According to hybrid DFT (HSE06), a (010)-oriented VK₂Cl₃F surface (space group Immm) (7.3 Å thick film) (remark: not the ground state) has a net spin moment of 0.4 μB per atom.

According to PBEsol+D3, AlSr₂BaO (space group P4/mmm) has an atomic volume of 28 Å3/atom.

According to vdW-DF2, a Cd-for-Al substitution (Cd_Al) in Al₂Bi₂BaO₇ (space group R32) (with 25% cadmium) has a calculated widest gap in the density of states around EF of 1.821 eV and a calculated E_gap (HOMO-LUMO) of 0.434 eV.

At the DFT-PBEsol level, a neutral Au vacancy (V_Au) in CuAuPtTi (space group I4̄m2) (supercell of 32 atoms) shows a DOS within ~0.4 eV of EF of 0.645 states/eV per atom.